Formula & Symmetry & Case & Method & Remark & Result \\
\hline
chalcopyrite copper indium telluride & - & indium-site chromium (CrIn), 1 out of 8 & r2SCAN & - & calculated energy of the lowest unoccupied state relative to the highest occupied state 0.000 eV \\
alpha-molybdenum(VI) oxide & - & molybdenum-site lithium (LiMo), 12.5% Li doping & SCAN0 & - & calculated energy of the lowest unoccupied state relative to the highest occupied state 2.591 eV; total magnetic moment per cell 1 Bohr magnetons; largest on-site spin moment 0.895 Bohr magnetons \\
trigonal Al4 Ga3 In1 Se8 & P3m1 & gallium-site iron (FeGa) (site 3 of 3), 1 out of 9 & rVV10 & - & calculated energy of the lowest unoccupied state relative to the highest occupied state 0.000 eV \\
In2Al4P5Sb & P3m1 & neutral Al interstitial, 36-atom cell & sX-LDA & - & calculated energy of the lowest unoccupied state relative to the highest occupied state 0.000 eV \\
monoclinic zirconium trisulfide & P2$_1$/m & zirconium-site silver (AgZr), 12.5% Ag doping & rev-vdW-DF2 & - & calculated energy of the lowest unoccupied state relative to the highest occupied state 0.000 eV \\
Ca3SnF2 & Cmcm & neutral F vacancy, 24-atom cell & LDA & - & calculated energy of the lowest unoccupied state relative to the highest occupied state 0.188 eV \\
monoclinic Si2 Sn1 & Pm & tin-site bismuth (BiSn) (site 3 of 4), 1 out of 8 & mBJ & - & calculated energy of the lowest unoccupied state relative to the highest occupied state 0.000 eV \\
orthorhombic Mg1 Nb2 S4 & Pnnm & neutral hydrogen interstitial (H$_{i}$), supercell of 28 atoms & HSE06 & doubtful: a missing or small moment may come from starting with too little spin, or none & calculated energy of the lowest unoccupied state relative to the highest occupied state 0.000 eV \\
monoclinic Al6 As1 P3 Sb2 & Pm & neutral phosphorus-on-aluminum antisite defect (PAl) (site 5 of 6), supercell of 24 atoms & r2SCAN & - & calculated energy of the lowest unoccupied state relative to the highest occupied state 0.070 eV \\
HfRh3B & Pm-3m & neutral Rh vacancy, 35-atom cell & HSE06 & - & calculated energy of the lowest unoccupied state relative to the highest occupied state 0.000 eV \\
monoclinic Hg3 Se2 Te1 & Cc & - & HSE06 & - & calculated energy of the lowest unoccupied state relative to the highest occupied state 0.061 eV \\
hexagonal Ge5 Sn1 & P6$_3$mc & germanium-site aluminum (AlGe) (site 3 of 5), 1 out of 40 & r2SCAN & - & calculated energy of the lowest unoccupied state relative to the highest occupied state 0.000 eV \\
triclinic As2 In6 P1 Sb3 & P1 & indium-site tin (SnIn) (site 5 of 6), 1 out of 12 & rVV10 & - & calculated energy of the lowest unoccupied state relative to the highest occupied state 0.000 eV \\
tetragonal Al1 Cu2 In1 S4 & I-42m & - & vdW-DF2 & - & calculated energy of the lowest unoccupied state relative to the highest occupied state 0.134 eV \\
orthorhombic Cu2 Rb2 Te4 Ti1 & C222 & copper-site zinc (ZnCu) (site 2 of 2), 1 out of 8 & PBE0 & - & calculated energy of the lowest unoccupied state relative to the highest occupied state 0.921 eV; total magnetic moment per cell 1 Bohr magnetons; largest on-site spin moment 0.580 Bohr magnetons \\
monoclinic tantalum diarsenide & C2/m & neutral arsenic vacancy (VAs) (6-fold site), supercell of 36 atoms & HSE06 & - & calculated energy of the lowest unoccupied state relative to the highest occupied state 0.000 eV \\